Calculated properties

- SrLaZn₂Si₂ (space group Pmma, orthorhombic): PET-OMat-S (machine-learned potential) total energy with respect to the P-3m1-ordered phase 21.28 meV atom⁻¹
- ZrSi3S8 (space group P2/m): LDA (remark: doubtful: it includes the strain energy of another functional's geometry) total energy with respect to the P-3m1-ordered phase -29.23 meV atom⁻¹